First-principles data

O adsorbed on monolayer Fe on Cu(111) under +9% strain; r2SCAN (VASP); adsorption energy E_ads of O at 1/4 monolayer: -3.88 eV; differential adsorption energy of oxygen on going from 1/4 to 1/2 monolayer: -3.21 eV; incremental adsorption energy of O from 1/2 to 1 ML coverage: -1.85 eV; perpendicular stretch frequency ν⊥ of O adatoms at 1/4 ML: 412 cm^-1
chemisorbed oxygen on V(110) with +1% lattice strain; the mean of r2SCAN and BEEF-vdW; adsorption energy E_ads of O at 1/4 monolayer: -5.18 eV; differential adsorption energy of oxygen on going from 1/4 to 1/2 monolayer: -4.60 eV; incremental adsorption energy of O from 1/2 to 1 ML coverage: -3.70 eV; work function change at 1/4 ML: -0.14 eV; perpendicular stretch frequency ν⊥ of O adatoms at 1/4 ML: 500 cm^-1; surface–subsurface layer swap energy with adsorbed O: 0.00 eV/atom
oxygen on a monolayer of Os on Ir on Os(0001) at +4% strain; r2SCAN (our DFT code); adsorption energy E_ads of O at 1/4 monolayer: -3.26 eV; differential adsorption energy of oxygen on going from 1/4 to 1/2 monolayer: -2.56 eV; work function change at 1/4 ML: -0.07 eV; perpendicular stretch frequency ν⊥ of O adatoms at 1/4 ML: 467 cm^-1
oxygen adsorbed on Zr(0001); the mean of r2SCAN and BEEF-vdW; adsorption energy E_ads of O at 1/4 monolayer: -6.03 eV; differential adsorption energy of oxygen on going from 1/4 to 1/2 monolayer: -5.86 eV; incremental adsorption energy of O from 1/2 to 1 ML coverage: -5.22 eV; work function change at 1/4 ML: -0.17 eV; perpendicular stretch frequency ν⊥ of O adatoms at 1/4 ML: 422 cm^-1; surface–subsurface layer swap energy with adsorbed O: 0.00 eV/atom
chemisorbed oxygen on Cu(111) with +5.58% lattice strain; PET-MAD (a learned potential); adsorption energy E_ads of O at 1/4 monolayer: -2.97 eV; differential adsorption energy of oxygen on going from 1/4 to 1/2 monolayer: -1.87 eV; incremental adsorption energy of O from 1/2 to 1 ML coverage: -0.171 eV; perpendicular stretch frequency ν⊥ of O adatoms at 1/4 ML: 401 cm^-1
O adsorbed on monolayer Os on Ru(0001) under +1.2% strain; PET-MAD (a learned potential); adsorption energy E_ads of O at 1/4 monolayer: -3.53 eV; differential adsorption energy of oxygen on going from 1/4 to 1/2 monolayer: -3.16 eV; incremental adsorption energy of O from 1/2 to 1 ML coverage: -2.57 eV; perpendicular stretch frequency ν⊥ of O adatoms at 1/4 ML: 526 cm^-1
oxygen on +6%-strained Pt_ML/Re/Ru(0001); PET-MAD (a learned potential); adsorption energy E_ads of O at 1/4 monolayer: -1.62 eV; differential adsorption energy of oxygen on going from 1/4 to 1/2 monolayer: -1.27 eV; incremental adsorption energy of O from 1/2 to 1 ML coverage: -0.129 eV; perpendicular stretch frequency ν⊥ of O adatoms at 1/4 ML: 389 cm^-1
O adsorbed on monolayer Re on W(110) under +4% strain; r2SCAN (our DFT code); adsorption energy E_ads of O at 1/4 monolayer: -3.75 eV; differential adsorption energy of oxygen on going from 1/4 to 1/2 monolayer: -3.43 eV
chemisorbed oxygen on Be(0001) with -4.9% lattice strain; BEEF-vdW (Quantum ESPRESSO, free layers: 2, k points: 12, layers: 4); adsorption energy E_ads of O at 1/4 monolayer: -3.53 eV; differential adsorption energy of oxygen on going from 1/4 to 1/2 monolayer: -2.61 eV; incremental adsorption energy of O from 1/2 to 1 ML coverage: 0.546 eV; work function change at 1/4 ML: 0.51 eV; perpendicular stretch frequency ν⊥ of O adatoms at 1/4 ML: 548 cm^-1
chemisorbed oxygen on Pt(111) with -0.5% lattice strain; HSE06 (our DFT code, free layers: 2, k points: 12, layers: 4, spin orbit: False); adsorption energy E_ads of O at 1/4 monolayer: -1.13 eV; differential adsorption energy of oxygen on going from 1/4 to 1/2 monolayer: -0.487 eV; incremental adsorption energy of O from 1/2 to 1 ML coverage: 1.11 eV; work function change at 1/4 ML: 0.17 eV
O/Ni/Ni/Cu(111); the mean of r2SCAN and BEEF-vdW; adsorption energy E_ads of O at 1/4 monolayer: -2.47 eV; differential adsorption energy of oxygen on going from 1/4 to 1/2 monolayer: -1.67 eV; incremental adsorption energy of O from 1/2 to 1 ML coverage: -0.255 eV; surface–subsurface layer swap energy with adsorbed O: 0.00 eV/atom
chemisorbed oxygen on Cr(110) with -3% lattice strain; PET-MAD (a learned potential); adsorption energy E_ads of O at 1/4 monolayer: -5.44 eV; differential adsorption energy of oxygen on going from 1/4 to 1/2 monolayer: -4.37 eV; incremental adsorption energy of O from 1/2 to 1 ML coverage: -3.62 eV; perpendicular stretch frequency ν⊥ of O adatoms at 1/4 ML: 550 cm^-1
oxygen on Ac(111); PET-MAD (a learned potential); adsorption energy E_ads of O at 1/4 monolayer: -6.77 eV; differential adsorption energy of oxygen on going from 1/4 to 1/2 monolayer: -6.61 eV; incremental adsorption energy of O from 1/2 to 1 ML coverage: -5.92 eV; perpendicular stretch frequency ν⊥ of O adatoms at 1/4 ML: 283 cm^-1
oxygen on Re(0001) at +1.5% strain; PET-MAD (a learned potential); adsorption energy E_ads of O at 1/4 monolayer: -5.04 eV; differential adsorption energy of oxygen on going from 1/4 to 1/2 monolayer: -4.84 eV; incremental adsorption energy of O from 1/2 to 1 ML coverage: -3.91 eV; perpendicular stretch frequency ν⊥ of O adatoms at 1/4 ML: 532 cm^-1
chemisorbed oxygen on Ni(111) with +4% lattice strain; the mean of r2SCAN and BEEF-vdW; adsorption energy E_ads of O at 1/4 monolayer: -2.55 eV; work function change at 1/4 ML: 0.84 eV; surface–subsurface layer swap energy with adsorbed O: 0.00 eV/atom
chemisorbed oxygen on Ir(111) with +2% lattice strain; r2SCAN (VASP); adsorption energy E_ads of O at 1/4 monolayer: -1.66 eV; differential adsorption energy of oxygen on going from 1/4 to 1/2 monolayer: -1.49 eV; incremental adsorption energy of O from 1/2 to 1 ML coverage: -0.736 eV; work function change at 1/4 ML: 0.33 eV
O/Re/Re/Nb(110); PET-MAD (a learned potential); adsorption energy E_ads of O at 1/4 monolayer: -5.34 eV; differential adsorption energy of oxygen on going from 1/4 to 1/2 monolayer: -4.65 eV; incremental adsorption energy of O from 1/2 to 1 ML coverage: -3.77 eV; perpendicular stretch frequency ν⊥ of O adatoms at 1/4 ML: 426 cm^-1
chemisorbed oxygen on Nb(110) with +1.7% lattice strain; BEEF-vdW (Quantum ESPRESSO, free layers: 2, k points: 12, layers: 4); adsorption energy E_ads of O at 1/4 monolayer: -4.75 eV; work function change at 1/4 ML: -0.03 eV; perpendicular stretch frequency ν⊥ of O adatoms at 1/4 ML: 453 cm^-1
oxygen on a monolayer of Pt on Cu on Pt(111) at -1% strain; r2SCAN (our DFT code, four layers); adsorption energy E_ads of O at 1/4 monolayer: -0.80 eV; differential adsorption energy of oxygen on going from 1/4 to 1/2 monolayer: -0.217 eV
oxygen on Sc(0001) at -2% strain; r2SCAN (VASP, four layers); adsorption energy E_ads of O at 1/4 monolayer: -6.65 eV; work function change at 1/4 ML: -0.07 eV; perpendicular stretch frequency ν⊥ of O adatoms at 1/4 ML: 311 cm^-1
oxygen on Ru(0001) at +10% strain; the mean of r2SCAN and BEEF-vdW; adsorption energy E_ads of O at 1/4 monolayer: -3.18 eV; perpendicular stretch frequency ν⊥ of O adatoms at 1/4 ML: 359 cm^-1; surface–subsurface layer swap energy with adsorbed O: 0.00 eV/atom
oxygen adsorbed on Ag(111); r2SCAN (our DFT code, four layers); adsorption energy E_ads of O at 1/4 monolayer: -0.456 eV; differential adsorption energy of oxygen on going from 1/4 to 1/2 monolayer: 0.537 eV; incremental adsorption energy of O from 1/2 to 1 ML coverage: 1.61 eV; work function change at 1/4 ML: 1.2 eV; perpendicular stretch frequency ν⊥ of O adatoms at 1/4 ML: 389 cm^-1
O adsorbed on monolayer Ru on Ir(111) under +8% strain; PET-MAD (a learned potential); adsorption energy E_ads of O at 1/4 monolayer: -4.41 eV; differential adsorption energy of oxygen on going from 1/4 to 1/2 monolayer: -3.73 eV; incremental adsorption energy of O from 1/2 to 1 ML coverage: -2.84 eV; perpendicular stretch frequency ν⊥ of O adatoms at 1/4 ML: 400 cm^-1